Simulation summary

Crystal, Space group, System, Theory, Remark, Result
I3 In1 Mn1, -, "(110) slab, approximately 8 Å thick, indexed in the ordered unit cell, with Cl on the outermost I sites", PBEsol, doubtful: the result may have an error that comes from the set-up or the analysis, highest spin moment of any atom 4.126 μ_B
monoclinic Li2 Na2 O4 Zr1, #12, "neutral Li_i center, 27-atom supercell", r2SCAN, -, highest spin moment of any atom 0.042 μ_B
tetragonal Cl5 Ni1 Rb2, #107, "(100)-oriented surface, 7.0 Å thick layer", HISS, -, highest spin moment of any atom 1.069 μ_B
tetragonal La1 Ni1 P2 V1, #119, "(100)-oriented surface, 7.6 Å thick layer", r2SCAN, -, highest spin moment of any atom 2.037 μ_B
tetragonal C2 Cs1 Cu1, #131, "N_C center, 1-in-16 replacement", GAM, -, highest spin moment of any atom 0.057 μ_B
triclinic As4 Cl1 Cu4 F19, #1, -, LDA, not the ground state, highest spin moment of any atom 0.000 μ_B
monoclinic O3 Sr1 V1, #11, "(010)-oriented surface, 5.9 Å thick layer", LDA, -, highest spin moment of any atom 1.011 μ_B
BaMnFeAs2, I-4m2, -, r²SCAN+rVV10, -, highest spin moment of any atom 3.901 μ_B
M-type gadolinium tantalate, #15, -, r²SCAN+SOC, -, highest spin moment of any atom 6.699 μ_B; largest absolute orbital contribution to an atom's magnetic moment 0.007 μ_B
rhombohedral Ni3 S3 Zr1, #148, -, HSE06, "doubtful: the cells may be in different spin or electronic states, so their differences needn't come from the stated change", highest spin moment of any atom 0.641 μ_B
tetragonal At2 Cl2 Cs2 Pb1, #139, "neutral H_i center, 35-atom supercell", r2SCAN, doubtful, highest spin moment of any atom 0.791 μ_B
α-lithium nitride, -, "O_N center, 1-in-8 replacement", LAK, -, highest spin moment of any atom 0.057 μ_B
tetragonal europium oxybromide (EuOBr), #129, "(100)-oriented surface, 9.9 Å thick layer", HSE06, -, highest spin moment of any atom 5.970 μ_B
BaMnWO6, P312, "(11-20) surface, 10.2 Å film", HSE06, -, highest spin moment of any atom 2.731 μ_B
monoclinic Ca1 Cr1 F5, #15, -, r2SCAN, -, highest spin moment of any atom 2.520 μ_B
rhombohedral β-CuCNS, -, "Te_Cu center, 1-in-8 replacement", PBEsol0, "doubtful: differences from other cells or methods may come from unequal k-meshes, smearings or other settings", highest spin moment of any atom 0.239 μ_B
rhombohedral strontium orthovanadate (Sr3V2O8), #166, "Ir_Sr center (10-fold site), 1-in-6 replacement", LDA, "doubtful: differences from other cells or methods may come from unequal k-meshes, smearings or other settings", highest spin moment of any atom 2.191 μ_B
triclinic Cs3 F6 Y1, #2, "neutral v_F center (site 3 of 3), 30-atom supercell", r2SCAN, doubtful: the result may have an error that comes from the set-up or the analysis, highest spin moment of any atom 0.048 μ_B
MgSc2MnO6, R-3, "(11-20) surface, 7.9 Å film", r²SCAN+rVV10, -, highest spin moment of any atom 2.621 μ_B
orthorhombic Fe12 Zr1, #71, -, HSE06, -, highest spin moment of any atom 3.104 μ_B
monoclinic Cl1 Ni6 O20 V6, #5, -, r2SCAN, -, highest spin moment of any atom 1.675 μ_B
tetragonal Co1 Na2 O4 Sr1, #82, "(100)-oriented surface, 14.2 Å thick layer", r2SCAN, -, highest spin moment of any atom 2.074 μ_B
hexagonal yttrium indium oxide, #185, "Ru_In center, 1-in-6 replacement", r2SCAN, "doubtful: differences from other cells or methods may come from unequal k-meshes, smearings or other settings", highest spin moment of any atom 1.967 μ_B
SrCa2CuF8, P-1, -, r²SCAN+D3(BJ)-ATM, -, highest spin moment of any atom 0.776 μ_B
CsNiCl3-type rubidium cobalt trichloride, -, "(11-20)-oriented surface, 13.8 Å thick layer", r2SCAN, -, highest spin moment of any atom 2.627 μ_B
Zn-kapellasite (H6Cu3ZnO6Cl2), -, -, r²SCAN+rVV10, -, highest spin moment of any atom 0.702 μ_B
elpasolite K2NaCrF6, -, "(110)-oriented surface, 8.8 Å thick layer", HISS, -, highest spin moment of any atom 2.583 μ_B
rhombohedral La2 Mg1 Mn1 O6, #148, "(11-20)-oriented surface, 5.5 Å thick layer", HISS, doubtful: the result may have an error that comes from the set-up or the analysis, highest spin moment of any atom 2.639 μ_B
trigonal Cd2 Eu1 Sb2, #164, "(0001)-oriented surface, 22.3 Å thick layer", HSE06, -, highest spin moment of any atom 6.984 μ_B
monoclinic Mn3 O6 Re1, #14, "(010)-oriented surface, 5.2 Å thick layer", HSE06, not the ground state; doubtful: the result may have an error that comes from the set-up or the analysis, highest spin moment of any atom 4.180 μ_B
rhombohedral Co1 La2 Ni1 O6, #148, -, r²SCAN+rVV10, -, highest spin moment of any atom 1.462 μ_B
TmCrO4, I41/amd, "(110) surface, 5.0 Å film", r2SCAN, -, highest spin moment of any atom 1.829 μ_B